With DFT-r2SCAN, we obtain for Rb2CaHf3O8 (R-3m) an optical dielectric constant of 3.13, a lowest zone-centre optical mode frequency of 45 cm^-1 and a highest Γ-point phonon frequency including LO–TO splitting of 626 cm^-1. Calculations on LiNa3O6Ti2 (P3112, no. 151) with DFT-HSE06 yield an optical dielectric constant of 3.71, a lowest zone-centre optical mode frequency of 72 cm^-1 and a highest Γ-point phonon frequency including LO–TO splitting of 733 cm^-1.